First-principles data

PBEsol ΔSCF on r²SCAN+rVV10 geometries run on bare RuAl(110), C atom (bonded to O, and to Ru of the surface) of intact adsorbed CO, coverage 1.00 per nm² (remark: not checked against measurements) finished: BE(C 1s) + Φ(adsorbate-free surface) − BE(C 1s, C bonded to O in CO gas) = -5.90 eV